Computed values

A Na(C) center in 4H-SiC (P63mc, hexagonal) (substitutional site 2b, coordination number 4 with Si ligands, mean bond length at the site 1.88 Å) was studied in DFT-r2SCAN (remark: this charge state isn't settled), where its distance from the Na atom to its nearest neighbour, Si (charge +3) equals 2.27 Å, its displacement of the Na atom from the lattice site (charge +3) equals 1.26 Å, its distance from the Na atom to its nearest neighbour, Si (charge +2) equals 2.30 Å, its displacement of the Na atom from the lattice site (charge +2) equals 1.24 Å, its distance from the Na atom to its nearest neighbour, Si (charge +1) equals 2.33 Å and its displacement of the Na atom from the lattice site (charge +1) equals 0.95 Å.